compound; symmetry; case; functional; remark; result
VTiTaO6; P42nm, #102; point defect Ti_V⁰, pure-element reservoirs, 36-atom supercell; SCAN+rVV10; doubtful: it includes the strain energy of another functional's geometry; E_f -1.63 eV
Ba3Os2RuRh3P6; F222, #22; -; r²SCAN+SOC; -; "density of electronic states g(E) within roughly 0.4 eV on either side of the Fermi level 0.357 states/eV per atom; excess enthalpy over a mechanical mixture of I-4m2 BaRuRhP2 and I-4m2 BaOsRhP2 -1.834 meV atom⁻¹"
Zr3RhN; Cmcm, #63; -; PET-MAD-S 1.6 (machine-learned potential); -; "shear modulus (VRH average) 56.30 GPa; Young's modulus (Voigt–Reuss–Hill average) 150.1 GPa; νH 0.333; vL (polycrystal) 5.402 km s⁻¹; vt (polycrystal) 2.703 km s⁻¹; Debye characteristic temperature from elastic data 352.2 K"
CaIrGaAl; C2/m; -; GGA-PBEsol; -; Debye characteristic temperature from elastic data 280.7 K
YNiZn3(0 1 0) surface; P21/m, #11; 8.0 Å thick film; HSE12s; -; density of electronic states g(E) within roughly 0.2 eV on either side of the Fermi level 0.439 states/eV per atom
NbW3Mo; Fmm2; (010) surface, 6.7 Å film; HSE; doubtful: it includes the strain energy of another functional's geometry; γ_surf 3.53 J/m2
Co2NiB(1 0 0) surface; I-4, #82; 8.4 Å thick film; GGA-PBEsol; -; magnetic moment 0.66 μB/atom
wolframite-type InTaO4; -; point defect Y_Ta, 1/4 substitution; r²SCAN+D3(BJ)-ATM; -; "net spin magnetisation per cell 2 Bohr magnetons; largest single-site spin moment (m_max) 0.596 Bohr magnetons"
ordered Hf1.5Zr0.5N; C2/m, #12; point defect F_N (next to 4 Hf and 2 Zr), 1/12 substitution; SOGGA; -; density of electronic states g(E) within roughly 0.4 eV on either side of the Fermi level 0.658 states/eV per atom
Ni; -; point defect V_Ni⁰, supercell of 27 atoms; GGA-PBEsol; -; "density of electronic states g(E) within roughly 0.4 eV on either side of the Fermi level 1.550 states/eV per atom; spin polarization near EF -63.89 %; net spin magnetisation per cell 16.11 Bohr magnetons; largest single-site spin moment (m_max) 0.655 Bohr magnetons"
FrScSe2; P63/mmc, #194; point defect P_Se, 1/16 substitution; HSE; -; "calculated largest Eg near the Fermi energy 1.051 eV; calculated E_gap (HOMO-LUMO) 0.520 eV; net spin magnetisation per cell 1 Bohr magnetons; largest single-site spin moment (m_max) 0.286 Bohr magnetons"
MgHg3ZnTe5; R3m; -; r²SCAN; -; mean atomic volume 33.8 Å³/atom
Ga7AlN5P3; Pm, #6; point defect As_N (site 1 of 5), 1/10 substitution; r²SCANh+SOC; doubtful; calculated E_gap (HOMO-LUMO) 0.191 eV
ordered Sn0.3Ge0.1Si0.6; Cm, #8; point defect V_Si⁰ (site 6 of 6), pure-element reservoirs, 30-atom supercell; SevenNet-l3i5 (machine-learned potential); -; E_f 0.63 eV
HfZr2B6; P6/mmm, #191; point defect Ta_Zr, 1/12 substitution; r²SCAN; -; substitutional energy 0.99 eV
YFeGe2(11-20) surface; R-3m, #166; 6.0 Å thick film; MACE-MPA-0 (machine-learned potential); not the ground state; γ_surf 1.18 J/m2